{"compound": "Nb6RuIr", "space_group": "Pm-3", "method": "r2SCAN", "per-atom electron population of the occupied Nb(4d) states": 4.2, "barycentre of the filled part of the Nb 4d band referenced to the Fermi energy [eV]": -2.25, "per-atom electron population of the occupied Ru(4d) states": 7.2, "barycentre of the filled part of the Ru 4d band referenced to the Fermi energy [eV]": -2.63, "per-atom electron population of the occupied Ir(5d) states": 7.7, "barycentre of the filled part of the Ir 5d band referenced to the Fermi energy [eV]": -3.49}
{"compound": "AgTa4S8", "space_group": "Pm", "method": "r2SCAN+rVV10", "per-atom electron population of the occupied Ag(4d) states": 9.8, "barycentre of the filled part of the Ag 4d band referenced to the Fermi energy [eV]": -4.06, "per-atom electron population of the occupied Ta(5d) states": 3.9, "per-atom electron population of the occupied S(3p) states": 4.5, "barycentre of the filled part of the S 3p band referenced to the Fermi energy [eV]": -3.63}
{"compound": "La7Ag", "space_group": "Fm-3m", "method": "r2SCAN", "per-atom electron population of the occupied La(5d) states": 2.4, "barycentre of the filled part of the La 5d band referenced to the Fermi energy [eV]": -0.87, "per-atom electron population of the occupied La(4f) states": 0.1, "barycentre of the filled part of the La 4f band referenced to the Fermi energy [eV]": -0.59, "per-atom electron population of the occupied Ag(4d) states": 9.8, "barycentre of the filled part of the Ag 4d band referenced to the Fermi energy [eV]": -4.25}
{"compound": "antiferroelectric Pb2MgWO6", "method": "r2SCAN", "per-atom electron population of the occupied Pb(6s) states": 1.9, "barycentre of the filled part of the Pb 6s band referenced to the valence band edge Ev [eV]": -5.59, "per-atom electron population of the occupied Pb(6p) states": 0.9, "barycentre of the filled part of the Pb 6p band referenced to the valence band edge Ev [eV]": -3.21, "per-atom electron population of the occupied W(5d) states": 3.0, "barycentre of the filled part of the W 5d band referenced to the valence band edge Ev [eV]": -4.75}